DFT results

Task: estimate the r2SCAN+rVV10 result for trigonal Mo3Se2Te6W (space group P3m1, #156).
Answer: conduction-band effective mass parallel to the ab plane 0.45 mₑ